How well do first-principles methods describe Ca2Al2SiO7 (P-421m)?

Band gap. Calculations give 6.09 eV with HSE06 hybrid DFT and 5.08 eV with r2SCAN meta-GGA. Experiment gives 5.74 eV (optical gap, tetragonal, powder, host absorption edge, undoped, diffuse reflectance).

Formation energy. Calculations give -3.299 eV/atom with r2SCAN meta-GGA. Experiment gives -3987.4 kJ/mol, or -3.4438 eV/atom (formation enthalpy, 298 K).

Density. Calculations give 3.07 g/cm³ with r2SCAN meta-GGA. Measurements give 3.048 g/cm³ (tetragonal, 298 K), 3 g/cm³ (gehlenite) and 3.05 g/cm³ (gehlenite).